First-principles data

crystal & symmetry & system & functional & remark & energy of formation [eV] \\
\hline
Ge7Si2C3 & Cm & V(C)⁰ (site 2 of 3), 36-atom supercell, referenced to the pure elements & HSE06 & doubtful: it includes the strain energy of another functional's geometry & 1.25 \\
BaZrP2 & R-3m & neutral Li interstitial, 28-atom cell, from the pure elements & rev-vdW-DF2 & doubtful: it includes the strain energy of another functional's geometry & -0.22 \\
Co3Pt5 & Cmmm & V(Pt)⁰ (site 3 of 3), 32-site supercell, μ_Co at the Co-rich limit & PBEsol & - & 1.83 \\
SrW4O12 & Im-3m & C(i)⁰, 34-atom supercell, referenced to the pure elements & HSE06 & doubtful: it includes the strain energy of another functional's geometry & 10.01 \\
As2SSe2 & R-3m & Li(i)⁰, 35-atom supercell, referenced to the pure elements & rev-vdW-DF2 & - & -0.84 \\
Ga6P3As2Sb & Pm & V(Ga)⁰ (site 1 of 6), 24-atom supercell, referenced to the pure elements & r2SCAN+D3(BJ) & doubtful & 4.04 \\
GaAl3Sb4 & Amm2 & neutral Sb interstitial, 32-atom cell, from the pure elements & r²SCAN & - & 3.21 \\
BaGa2B2O7 & Cmcm & V(Ga)⁰, 24-atom supercell, referenced to the pure elements & r²SCAN & - & 10.31 \\